Computed values

amorphous Al$_{2}$O$_{3}$ with 7.2 OH per 100 Å² of surface, MoO2Cl2 adsorbed on a full inhibitor layer of chlorotrimethylsilane (bound by SiMe3Cl + H* → SiC3H9* + HCl; 2.7 per nm²), less one molecule per cell,, A = 1.11 nm² per cell by r2SCAN+rVV10 (remark: one patch of a glass that a learned potential made; the slab has a lower form) => shortest distance from the molecule's Mo to the surface's O 2.28 angstrom, shortest distance from the molecule's O to the surface's Al 2.02 angstrom, height of the precursor's Mo relative to the undisturbed layer's topmost non-H atom -1.4 angstrom, q$_{Bader}$ of the adsorbed molecule -0.18 e
AlHI$_{2}$* dissociation to AlI$_{2}$* + H* on the CoAl(110) surface exposing both Al and Co by harmonic transition-state theory on optB88-vdW//rev-vdW-DF2 (remark: the same calculation in rev-vdW-DF2 missed its lab check on barriers; only an estimate, as no saddle converged) => log10 γ at 300 °C, γ = reaction probability per gas-surface collision 0.0
amorphous phase of In-Ga-Zn-O with 1:1:4 cation stoichiometry, 13 non-hydroxyl O atoms (those within 4 Å of the defect) at interstitial H (charge +1; as a hydroxyl; nearest metals Zn at 2.3 Å, Zn at 2.5 Å, Zn at 2.5 Å, In at 2.6 Å and Ga at 2.7 Å) by DFT-r2SCAN (remark: not checked against measurements; a learned potential made the glass; without the cell's charged background, about 0.2 eV higher per unit of positive charge) => mean O 1s binding energy shift in the initial-state approximation, relative to the same atoms without the defect -0.01 eV
SiMe3(OH) adsorbed on bare cubic TaN(100), distorted, coverage 0.65 per nm², reacted: split into SiC3H9 (on N) and OH (on Ta), 1 Si-O bond opened by vdW-DF2 (remark: the same calculation in r2SCAN+rVV10 missed its lab check; the thin slab distorts; the surface is metastable, as it has a lower form; other products may be lower) => adsorption energy with surface reaction, referenced to the gas-phase molecule (exothermic negative) -1.20 eV
gaseous InCl3(thf), thf: tetrahydrofuran by PBE0-D3(BJ) => shortest In–Cl bond distance between the central atom and a ligand 2.319 angstrom, maximum centre–ligand In–Cl bond distance 2.335 angstrom, In-O internuclear separation (center-ligand) 2.225 angstrom, intrinsic atomic orbital (IAO) charge of the central In atom 1.00 e, net Bader charge on the In center 1.71 e
a free-standing (112) film of 6 cation layers cut from anatase (I41/amd) TiO2, with 1 × (O added as a peroxide) on each face per 29 Å² cell by r2SCAN+rVV10 (remark: not checked against measurements) => mean QTAIM charge of the cations in cation plane 1 from the surface (top and bottom averaged) 2.24 e, mean QTAIM charge of the cations in cation plane 2 from the surface (top and bottom averaged) 2.35 e, mean QTAIM charge of the cations in cation plane 3 from the surface (top and bottom averaged) 2.35 e
amorphous InGaZnO$_{4}$, O atom (neighbours Ga at 1.88 Å (which has 4 O), Zn at 1.96 Å (4 O), In at 2.11 Å (5 O), In at 2.19 Å (5 O); 3.05 Å from the defect) at an O vacancy holding one H (charge +1; as H on metal; the missing O was bonded to 1 In, 1 Ga and 1 Zn; nearest metals Zn at 1.9 Å, Ga at 2.0 Å, In at 2.2 Å, Ga at 2.6 Å and Ga at 2.9 Å) by HSE06 ΔSCF on r2SCAN geometries (remark: not checked against measurements; a learned potential made the glass; without the cell's charged background, about 0.2 eV higher per unit of positive charge) => O 1s core-level shift (CLS) from the mean O binding energy in the pristine film 0.01 eV
amorphous Si$_{36}$N$_{22}$C$_{28}$H$_{54}$ (SiCN:H, [H] = 39 at.%), reaction Si-CH3 + H2 → Si-H + CH4 of one molecule with one Si-CH3 bond, lowest-lying among such bonds considered by r2SCAN on r2SCAN+rVV10 geometries (remark: the same calculation in r2SCAN+rVV10 missed its lab check on reaction energies; the glass is a bond-switching model) => energy change on reaction (starting from the free gas and the empty glass, by-product lost to the gas phase, negative if energetically favoured) -0.83 eV